DFT results

orthorhombic copper tetracyanonickelate (Cmcm); r2SCAN+rVV10 and HSE06; ω$_{LO}$,max: 2264 cm-1
tetragonal ordered Ba$_{0.5}$Sr$_{0.5}$F$_{2}$ (I4$_{1}$/amd); r²SCAN; ω$_{LO}$,max: 363 cm-1